Simulation summary

Zr16GaY15O56 in R-3m | DFT-r2SCAN | calculated band gap 3.1 eV
MoNaCs2Cl6 double perovskite(100) slab in Fm-3m | r2SCAN+U+rVV10 | surface energy 0.4 J/m2
Al2CoO4 in Fd-3m | r2SCAN+rVV10 | net magnetic moment 0.0 μB/atom
B4C in Cm, Pt_B | r2SCAN, against HSE06's band edges | defect's donor level, below the conduction-band bottom 2.66 eV | defect's acceptor level, above the valence-band top 1.76 eV | defect's deepest level, from the nearer band edge 1.76 eV